Calculated properties

Task: estimate the r²SCAN result for interstitial C at the coincidence interface of Si-terminated NiSi2(111) with O-terminated α-quartz SiO2(0001) (one solute atom per 0.88 nm², with SiO$_2$ strained 2.4% and 2.4% to fit a 7:4 surface-cell match at 19.1° rotation) (remark: this method missed its lab check; an idealized interface, with no sites tried inside the SiO2; the partner has distorted; the conductor would break within itself first; the bare oxygen-rich face may have a lower form).
Answer: Rice-Wang change in the work of separation per solute atom (negative if embrittling) (solute on the NiSi2 fracture surface) -0.18 eV and change in the work of separation per area (solute on the NiSi2 fracture surface) -0.03 J/m²

Q: What does GGA-PBEsol give for Ta substituted for Al at the (211) twin boundary of θ-phase CuAl$_2$ (solute coverage of one atom per 0.74 nm²) (remark: not checked against measurements)?
A: The Rice-Wang change in the work of separation per solute atom (negative if embrittling) (solute left where the cleavage finds it) is 1.53 eV.

Task: estimate the r²SCAN result for Co substitution for Rh at the coincidence-lattice interface between RhAl(110) and O-terminated α-quartz SiO$_2$(0001) (one solute atom per 1.25 nm², with SiO$_2$ strained 0.9% and -1.1% to fit a 10:6 surface-cell match at 0° rotation) (remark: this method missed its lab check; an idealized interface, with no sites tried inside the SiO2; the partner has distorted; the conductor would break within itself first; the fracture surfaces are metastable; the bare oxygen-rich face may have a lower form).
Answer: Rice-Wang change in the work of separation per solute atom (negative if embrittling) (solute on the RhAl fracture surface) 0.53 eV and change in the work of separation per area (solute on the RhAl fracture surface) 0.07 J/m²

Q: What does RPBE give for Co at the coincidence boundary between Mo (110) and Ti (0001) (solute coverage 1 atom per 1.05 nm², 15:14 coincidence cell, 0.4° rotation, Ti strained 1.4% and -0.6%) (remark: the same calculation in r2SCAN missed its lab check; an idealized interface, with no sites tried inside the Ti; the partner has distorted; the host has moments that may be an artifact)?
A: The Rice-Wang change in the work of separation per solute atom (negative if embrittling) (solute on the Mo fracture surface) is 1.23 eV.

Task: estimate the r²SCAN result for Zn segregant at the coincidence interface between Mo(110) and β-Si$_3$N$_4$(0001) (one solute atom per 1.05 nm², with Si$_3$N$_4$ strained 3.6% and 1.5% to fit a 15:2 surface-cell match at 19.5° rotation) (remark: this method missed its lab check; an idealized interface, with no sites tried inside the Si3N4; the fracture surfaces are metastable; the parted face has a broken bond, near which the guest sits; includes a transfer of charge that parted faces wouldn't have).
Answer: Rice-Wang change in the work of separation per solute atom (negative if embrittling) (solute on the Si3N4 fracture surface) -1.59 eV and change in the work of separation per area (solute on the Si3N4 fracture surface) -0.24 J/m²

Q: What does RPBE+D4 give for F dopant at the coincidence-site-lattice interface between Cu(111) and two stacked graphene sheets (a single solute atom per 0.66 nm², 12:13 in-plane cell ratio, misoriented by 16.1°, graphene strained -1.5%/-1.5%) (remark: the same calculation in r2SCAN missed its lab check; an idealized interface, with no sites tried inside the graphene)?
A: The Rice-Wang change in the work of separation per solute atom (negative if embrittling) (solute on the Cu fracture surface) is -0.72 eV.

Q: What does RPBE give for B substituting for Si at the metastable form of the coincidence interface of C54 TiSi2(001) with N-terminated TiN(111) (1.38 nm² per solute atom, 7:19 coincidence of surface unit cells, 4.2° in-plane rotation, strain in TiN of -3.1% and -3.6%, a-axis shortest and c-axis longest) (remark: the same calculation in r2SCAN missed its lab check; an idealized interface, with no sites tried inside the TiN; the clean interface may be only metastable; the fracture surfaces are metastable; may depend strongly on the coverage; the conductor would break within itself first)?
A: The Rice-Wang change in the work of separation per solute atom (negative if embrittling) (solute on the TiSi2 fracture surface) is -0.48 eV.

Task: estimate the GGA-PBEsol result for the Rh(111)/Si-terminated 3C-SiC(111) coincidence interface containing Zr (one solute atom per 0.75 nm², with SiC strained 0.7% and 0.7% to fit a 4:3 surface-cell match at 30° rotation) (remark: the same calculation in r2SCAN missed its lab check; an idealized interface, with no sites tried inside the SiC; the conductor would break within itself first; includes a transfer of charge that parted faces wouldn't have).
Answer: Rice-Wang change in the work of separation per solute atom (negative if embrittling) (solute on the SiC fracture surface) 2.17 eV

Task: estimate the RPBE result for substitutional Ti on the Ni site at the NiAl(110)/Ru(0001) coincidence interface (solute coverage 1 atom per 0.93 nm², 8:15 coincidence cell, 30° rotation, Ru strained -0.2% and -2.2%) (remark: the same calculation in r2SCAN missed its lab check; an idealized interface, with no sites tried inside the Ru; the conductor would break within itself first).
Answer: Rice-Wang change in the work of separation per solute atom (negative if embrittling) (solute on the Ru fracture surface) 0.51 eV

Task: estimate the RPBE result for interstitial F at the IrAl(110)/Ta-terminated WC-type TaN(0001) interface (one solute atom per 1.14 nm², with TaN strained -0.4% and -4.2% to fit a 9:16 surface-cell match at 5.9° rotation) (remark: the same calculation in r2SCAN missed its lab check; an idealized interface, with no sites tried inside the TaN; the conductor would break within itself first).
Answer: Rice-Wang change in the work of separation per solute atom (negative if embrittling) (solute on the TaN fracture surface) -4.00 eV

Task: estimate the GGA-PBEsol result for Ti-for-Ru substitution at the Σ7 (321)[$\bar{1}$11] STGB of CsCl-type RuAl (solute coverage of one atom per 1.00 nm²) (remark: not checked against measurements).
Answer: Rice-Wang change in the work of separation per solute atom (negative if embrittling) (solute at its most stable site on either fracture surface) -0.14 eV

Q: What does RPBE give for Ar at the coincidence-site-lattice interface Cu(111)/bcc Ta(110) (solute coverage 1 atom per 0.78 nm², 14:10 coincidence cell, 10.2° rotation, Ta strained 3.1% and -2.7%) (remark: the same calculation in r2SCAN missed its lab check; an idealized interface, with no sites tried inside the Ta; the conductor would break within itself first)?
A: The Rice-Wang change in the work of separation per solute atom (negative if embrittling) (solute on the Cu fracture surface) is -5.06 eV.